Calculated properties

stannite-type CZTS, Rh_Zn, on 1 of 4 sublattice sites
functional: r2SCAN+D3(BJ)
remark: doubtful: the run may have ended in a false, metastable or unconverged electronic or spin state
calculated gap between filled and empty levels: 0.000 eV

monoclinic Ag4SiSe4 (Cm), (010) surface, film 17.6 angstroms in thickness
functional: GGA-PBEsol
surface energy: 0.22 J/m²

orthorhombic Ga3Ca5 (Fmmm), Ca_Ga^{0} (site 2 of 3), supercell of 32 atoms
functional: HSE12s
remark: doubtful: the average over energy may be far from the value at the Fermi level itself, and can even change the other way
density of states within about 0.4 eV of the Fermi level: 0.602 states/eV per atom

MnPd2In (Fm-3m), (110) surface, 6.7 Å film
functional: GGA-PBEsol
surface energy: 1.35 J/m²